Within PBEsol, monoclinic titanium vanadium lead oxide (Ti5VPb2O) in Cm is found to have a calculated band-gap energy of 0.00 eV. As measured, B (phase not stated) has a band gap of 1.56 eV (indirect, extrapolated to 0 K, optical absorption). alpha-elemental boron was studied in r²SCAN, where its calculated largest gap near E_F equals 1.603 eV and its calculated ε(lowest unoccupied) − ε(highest occupied) equals 1.603 eV. A 2D sheet of monoclinic TiHf2S5Se in Cm (1 layer) was studied in r²SCAN+rVV10, where its ionization potential (IP) equals 6.30 eV. Within r²SCAN, the (110) surface of orthorhombic rubidium potassium sulfide (RbKS) in Pnma (10.6 Å film) is found to have an ionization potential (IP) of 3.12 eV. Within PBEsol, tetragonal intermetallic V2Sn(101) surface in I4/mmm (15.2 Å film) is found to have a surface energy γ of 2.16 J m-2. orthorhombic intermetallic TiV3(001) surface in Cmcm (10.5 Å film) was studied in r²SCAN, where its surface energy γ equals 2.33 J m-2. Within r²SCAN+rVV10, Al(Mg) in orthorhombic intermetallic Mg2LaPd in Cmcm (1 in 12) is found to have a substitution energy E_sub of -0.51 eV. monoclinic Cd5Se2Te3 in Cm was studied in r²SCAN, where its length of lattice vector a equals 7.813 Å, its lattice constant b equals 22.60 Å and its lattice parameter c equals 4.521 Å. Within HSE12, Cd(Ga) in hexagonal intermetallic Ba5Ga2Al3Sn in P-6m2 (25% Cd) is found to have a near-Fermi-level density of states (DOS, window half-width ≈ 0.4 eV) of 0.266 states/eV per atom. Neutral O(i) in trigonal hafnium chromium aluminum carbide (Hf3CrAl2C2) in P3m1 (32-atom cell) was studied in r²SCAN, where its largest displacement magnitude among host-lattice atoms equals 0.101 Å. rhombohedral Ga2InB2P5(11-20) surface in R3m (5.4 Å film) was studied in HSE06 (remark: doubtful: the cells may differ in a second way, such as a distortion that only some of them made, so their differences needn't come from the stated change), where its ionization potential (IP) equals 4.75 eV. Within PBEsol, Pt substituting for Au (next to 6 Bi and 2 Cu) in Au2Cu4Sn3Bi3 in P3m1 (1 in 6) (remark: doubtful) is found to have a substitution energy E_sub of -0.57 eV. monoclinic intermetallic Ir4Rh in C2/m was studied in r²SCAN+SOC, where its near-Fermi-level density of states (DOS, window half-width ≈ 0.4 eV) equals 0.962 states/eV per atom. Bi(Cd) in tetragonal CdBeGe2As4 in I-4 (1 in 5) was studied in HSE06 (remark: doubtful), where its calculated largest gap near E_F equals 0.336 eV. CrNiF6 in R-3 was studied in r²SCAN+rVV10, where its maximum local spin moment equals 1.823 μ_B. Within r²SCAN, Mg2NH in Fd-3m is found to have a calculated band-gap energy of 1.11 eV. Within HSE06, neutral Cl(i) in orthorhombic SnClBr in Pnma (24-atom cell) (remark: doubtful) is found to have a calculated largest gap near E_F of 1.598 eV, a total magnetization of the cell of 0.000 μ_B and a maximum local spin moment of 0.000 μ_B. Neutral Sc(Mg) in rhombohedral magnesium scandium oxide (Mg3Sc6O) in R-3m (40-atom cell) was studied in r²SCAN, where its near-Fermi-level density of states (DOS, window half-width ≈ 0.4 eV) equals 1.244 states/eV per atom. Within PBEsol, Rb4Au2O in C2/m (remark: without LO-TO splitting) is found to have a top zone-centre optical mode of 260 cm^-1. Within PBEsol, the (11-20) surface of Nb3V4Sn2 in P-3m1 (4.5 Å film) is found to have a surface energy γ of 1.98 J m-2. monoclinic TiSn2Te2Se4 in C2/m was studied in LDA (remark: doubtful: it includes the strain energy of another functional's geometry), where its formation energy equals -0.46 eV per atom. Ca substituting for Sc (site 1 of 2) in cubic Sc2O3 in Ia-3 (1 in 16) was studied in r²SCAN+D3(BJ)-ATM, where its substitution energy E_sub equals 4.47 eV. hexagonal Sc4C2SSe(11-20) surface in P-6m2 (8.6 Å film) was studied in PBEsol, where its EA equals 3.93 eV. Within PET-OMat-S (machine-learned potential), trigonal intermetallic Pd2Ag7(10-10) surface in P-31m (12.8 Å film) is found to have a surface energy γ of 1.03 J m-2. A slab cut parallel to the (10-11) plane of intermetallic Sr4In2Ga (about 14 Å thick (on the ordered crystal's own axes), with Ca for the outermost Sr) was studied in PBEsol, where its average nearest-neighbor distance equals 3.277 Å, its thickness between the outermost atoms equals 12.32 Å and its first-neighbor distance from a substitutional site to the film's host atoms equals 3.092 Å. Within WC, monoclinic intermetallic Rh5NiIn6 in P2/m is found to have a near-Fermi-level density of states (DOS, window half-width ≈ 0.4 eV) of 0.449 states/eV per atom. Within SCAN+rVV10, the (110) surface of Hf2Zn2Ga in Cmmm (8.0 Å film) (remark: doubtful: it includes the strain energy of another functional's geometry) is found to have a surface energy γ of 2.38 J m-2. Within HSE06, tetragonal intermetallic TaV5Ni2 in P-4m2 (remark: doubtful: it includes the strain energy of another functional's geometry) is found to have a mixing energy relative to Ta3Ni and V3Ni in the Pm-3n structure of 29.26 meV per atom. Neutral Va(B) (4-fold site) in tetragonal cerium nickel boride (CeNiB4) in I4/mmm (24-atom cell) was studied in r²SCAN, where its near-Fermi-level density of states (DOS, window half-width ≈ 0.4 eV) equals 0.929 states/eV per atom. Within PBEsol, trigonal intermetallic InAuCuBi in P3m1 is found to have a bulk modulus B_0 of 87 GPa. tetragonal lanthanum molybdenum oxide (LaMoO4) in I4_1/amd was studied in MS0 (remark: doubtful: it includes the strain energy of another functional's geometry), where its formation energy equals -2.78 eV per atom. Neutral Ge(Ni) in tetragonal barium nickel ruthenium germanide (BaNiRuGe2) in I-4m2 (25-atom cell, from the pure elements) was studied in HSE06 (remark: doubtful: it includes the strain energy of another functional's geometry), where its defect formation enthalpy ΔH_f equals 1.97 eV.